r2SCAN meta-GGA predicts that the ZnAl3C3(11-20) surface (space group R3m, No. 160) (film thickness 8.4 Å) has a work function Φ of 4.95 eV. PBEsol+D3 predicts that a neutral N interstitial in GaAl2BN4 (space group Aem2, No. 39) (periodic cell with 32 atoms) has a cell spin magnetic moment of 1 Bohr magnetons and a max. atomic spin moment ms of 0.249 Bohr magnetons.